DFT results

1. hexagonal ScPd₆Sn₂ (P6̄2m, no. 189): DFT-PBEsol (remark: without LO-TO splitting) top optical phonon 257 cm⁻¹
2. trigonal KNiIrCl₆ (P312, no. 149): DFT-HSE06 calculated widest gap near the Fermi level 3.634 eV, calculated gap between filled and empty levels 3.634 eV, largest spin moment on one atom 1.643 μB
3. tellurium trioxide, Cl_O center in a sheet, 1/24 substitution: DFT-r2SCAN (remark: doubtful) net spin moment of the cell 0.500 μB, largest spin moment on one atom 0.065 μB
4. V3PtN (C2/m), (100) surface, 13.2 Å film: vdW-DF-C09 density of states within about 0.2 eV of the Fermi level 0.890 states/eV per atom
5. tetragonal MgEr₂ (I4/mmm, no. 139): PBEsol+U volume 32.8 Å³ per atom
6. LuNi (Pnma): DFT-r2SCAN density of states within about 0.2 eV of the Fermi level 0.589 states/eV per atom
7. hexagonal CaAuAs(112̄0) (P6₃mc, no. 186), slab thickness = 11.0 Å: TM electron affinity 3.37 eV
8. orthorhombic NbWMo₄(100) (Cmm2, no. 35), slab thickness = 4.7 Å: mBEEF (remark: doubtful: it includes the strain energy of another functional's geometry) surface energy 3.32 J/m²
9. tetragonal Hf₄TaNb₃N₄ (I4mm, no. 107): MACE-MPA-0 (machine-learned potential) shear modulus (Hill average) 97.26 GPa, Young's modulus (Hill average) 257.8 GPa, highest zone-centre vibration of the computed cell 576.6 cm⁻¹, energy of mixing from HfNbN and HfTaN in the P4/nmm structure 0.787 meV/atom, Poisson's ratio (Hill average) 0.326, longitudinal speed of sound in a polycrystal 5.549 km/s
10. kesterite Cu₂ZnGeTe₄, Cd_Cu center (site 2 of 2), 10% Cd-doped: DFT-PBEsol reflectance at 589 nm 36.32 %, refractive index at 589 nm 3.669, extinction coefficient at 589 nm 1.117, refractive index at 193 nm 1.353, extinction coefficient at 193 nm 2.234
11. tetragonal Sr₂CuGaO₃S(100) (P4/nmm, no. 129), slab thickness = 9.6 Å: DFT-r2SCAN ionization potential 3.07 eV
12. chalcopyrite magnesium germanium phosphide, Au_Mg center, 1/10 substitution: DFT-HSE06 (remark: doubtful: a missing or small moment may come from starting with too little spin, or none) calculated widest gap near the Fermi level 1.296 eV, calculated gap between filled and empty levels 0.000 eV [observed: undoped MgGeP2 (sphalerite, F-43m): band gap = 2.0 eV]
13. tetragonal Ti₄VPd₃(110) (P4/mmm, no. 123), slab thickness = 8.1 Å: DFT-r2SCAN work function 4.20 eV
14. ScInN2 (Pmc21): DFT-PBEsol transverse speed of sound in a polycrystal 2.876 km/s, elastic Debye temperature 393.1 K
15. monoclinic Na₂MnTiS₄ (P2/m, no. 10), Ag_Mn center, 1/4 substitution: DFT-r2SCAN substitution energy 2.65 eV
16. BaHfSe3 (Cmcm), (001) surface, 13.0 Å film: HISS calculated smallest direct gap 2.027 eV